DFT results

At the ωB97X-D3(BJ) level, the product complex of the gas-phase protolysis Ir(acac)(CO)2 + PH3 → Ir(PH2)(CO)2 + Hacac (singlet; Hacac: acetylacetone (enol), acac: acetylacetonate) shows a relative entropy at 298 K and 1 bar (vs. separated reactants) of -130.0 J/(mol K) and a net charge of the first reactant fragment from Hirshfeld population analysis of 0.05 e.
At the ωB97X-D3(BJ) level, an intermediate of the gas-phase ligand exchange TiHF3 + AlH3 → TiH2F2 + AlH2F (singlet, with both the old and the new bonds) shows a relative entropy at 298 K and 1 bar (vs. separated reactants) of -142.3 J/(mol K), a r_Ti–Al (extra reactant–reactant bond) of 2.84 Å, a Ti–Al Mayer BO (additional inter-reactant bond) of 0.24 and a net charge of the first reactant fragment from Hirshfeld population analysis of -0.05 e.
At the ωB97X-D3(BJ) level, the pre-reactive complex for gas-phase ligand exchange between TaH2Cl3 and BH3 to form TaH3Cl2 and BH2Cl (S = 0) shows a relative entropy at 298 K and 1 bar (vs. separated reactants) of -158.5 J/(mol K), a r_Ta–B (extra reactant–reactant bond) of 2.22 Å, a Ta–B Mayer BO (additional inter-reactant bond) of 0.65, a r_Ta–H (extra reactant–reactant bond) of 2.08 Å, a Ta–H Mayer BO (additional inter-reactant bond) of 0.28 and a r_H–B (extra reactant–reactant bond) of 1.27 Å.
At the ωB97X-D3(BJ) level, the product complex of the gas-phase ligand exchange Pt(CH3)3Cp + Al(CH3)3 → Pt(CH3)4 + Al(CH3)2Cp (singlet) shows a relative entropy at 298 K and 1 bar (vs. separated reactants) of -225.0 J/(mol K), a r_Pt–Al (extra reactant–reactant bond) of 2.48 Å, a Pt–Al Mayer BO (additional inter-reactant bond) of 0.24, a r_Pt–C (extra reactant–reactant bond) of 2.37 Å, a Pt–C Mayer BO (additional inter-reactant bond) of 0.34 and a net charge of the first reactant fragment from Hirshfeld population analysis of 0.05 e.
According to ωB97X-D3(BJ), the reactant complex of the gas-phase ligand exchange ReF6 + AlH3 → ReHF5 + AlH2F (doublet) has a relative entropy at 298 K and 1 bar (vs. separated reactants) of -111.1 J/(mol K), a net charge of the first reactant fragment from Hirshfeld population analysis of 0.23 e and an α minus β electron population on the first reactant's atoms of 1.00.
According to ωB97X-D3(BJ), the reactant complex of the gas-phase addition WO2Cl2 + SiCl(CH3)3 → WO(Si(CH3)3(O))Cl3 (S = 0) has a relative entropy at 298 K and 1 bar (vs. separated reactants) of -157.7 J/(mol K) and a net charge of the first reactant fragment from Hirshfeld population analysis of -0.11 e.
At the ωB97X-D3(BJ) level, the product complex of the gas-phase ligand exchange MoO2(acac)2 + BH3 → MoH(O)2(acac) + BH2OC(CH3)(CHC(CH3)(O)) (singlet; acac: acetylacetonate) shows a relative entropy at 298 K and 1 bar (vs. separated reactants) of -140.1 J/(mol K), a r_Mo–H (extra reactant–reactant bond) of 2.30 Å, a Mo–H Mayer BO (additional inter-reactant bond) of 0.14 and a net charge of the first reactant fragment from Hirshfeld population analysis of 0.22 e.
According to ωB97X-D3(BJ), the product complex of the gas-phase abstraction RuF5 + GeH3 → RuF4 + GeH3F (quintet) has a relative entropy at 298 K and 1 bar (vs. separated reactants) of -126.6 J/(mol K), a net charge of the first reactant fragment from Hirshfeld population analysis of -0.35 e and an α minus β electron population on the first reactant's atoms of 3.99.
According to ωB97X-D3(BJ), the reactant complex of the gas-phase abstraction AlH(CH3)2 + Br → AlH(CH2)(CH3) + HBr (doublet) has a relative entropy at 298 K and 1 bar (vs. separated reactants) of -99.7 J/(mol K), a r_Al–Br (extra reactant–reactant bond) of 2.28 Å, an Al–Br Mayer BO (additional inter-reactant bond) of 1.07, a net charge of the first reactant fragment from Hirshfeld population analysis of 0.24 e and an α minus β electron population on the first reactant's atoms of 0.96.
At the ωB97X-D3(BJ) level, an intermediate of the gas-phase silylation Rh(MeCp)(chd) + SiH4 → Rh(SiH3)(chd) + MeCpH (singlet, whose only reacting bonds are the old Rh-C and the new Rh-Si, off the path; MeCpH: 1-methylcyclopentadiene, chd: 1,3-cyclohexadiene) shows a relative entropy at 298 K and 1 bar (vs. separated reactants) of -152.4 J/(mol K), a r_Rh–H (extra reactant–reactant bond) of 1.56 Å, a Rh–H Mayer BO (additional inter-reactant bond) of 0.69 and a net charge of the first reactant fragment from Hirshfeld population analysis of 0.20 e.
At the ωB97X-D3(BJ) level, a gas-phase ligand-exchange intermediate (reactants TaCl5 + In(CH3)3, products Ta(CH3)Cl4 + In(CH3)2Cl) (2S+1 = 1, bonds present: old and new, off-path structure) shows a relative entropy at 298 K and 1 bar (vs. separated reactants) of -192.8 J/(mol K) and a net charge of the first reactant fragment from Hirshfeld population analysis of -0.14 e.
According to ωB97X-D3(BJ), the reactant complex of the gas-phase oxidative addition CuCp + H2O → CuHCp(OH) (S = 0) has a relative entropy at 298 K and 1 bar (vs. separated reactants) of -100.7 J/(mol K) and a net charge of the first reactant fragment from Hirshfeld population analysis of -0.17 e.